Computed values

Within SevenNet-0+D3(BJ) (machine-learned potential), sulfur on the phosphorus site in AgIn<sub>3</sub>P<sub>2</sub>Te<sub>2</sub> (space group P-4m2, #115) (1/8 substitution) is found to have an energy of substitution of -0.80 eV.